DFT results

With HSE06 hybrid DFT, we obtain for a (100)-oriented Ba₂PtPd surface (space group No. 11) (17.1 Å slab) (remark: doubtful) a WF of 2.5 eV.